We ran r2SCAN meta-GGA on InBeKSiS₄ in C2 and found that its magnetic moment is 0.00 μB/atom. We ran r²SCANh on CaTaNbO6 in P3 and found that its magnetic moment is 0.00 μB/atom.